DFT results

Calculations on Au₂NiIn (space group I4/mmm) with hybrid DFT (HSE06) yield a lowest optical phonon at the zone centre (negative if imaginary) of 68.23 cm⁻¹. Calculations on InAl₂ (space group P3̄m1) (-2% biaxial strain in the (0001) plane) with WC yield a lowest optical phonon at the zone centre (negative if imaginary) of 41.30 cm⁻¹. With DFT (PBEsol), we obtain for BaPbTa₂S₆ (space group P4/mmm) a lowest optical phonon at the zone centre (negative if imaginary) of -74.13 cm⁻¹. With DFT (PBEsol), we obtain for TiMo₄Cu (space group F4̄3m) a lowest optical phonon at the zone centre (negative if imaginary) of 102.5 cm⁻¹.